PBEsol run on Rb₄PtPdC₄ [P3̄m1] (remark: doubtful) finished: directionally averaged hole effective mass (harmonic mean) = 0.515 m₀
PBE run on CuAu-I ordered Ga₀.₅In₀.₅As [P4̄m2] finished: theoretical band gap = 0.00 eV [expt.: Ga0.5In0.5As (alloy, F-43m): band gap 0.81 eV]
PBE run on Cd₂AgBiO₄ [Pmc2₁] finished: volume = 16.9 Å^3/atom
PBE+D3(BJ) run on GaB₅N₄As₂ [Amm2] finished: volume = 12.5 Å^3/atom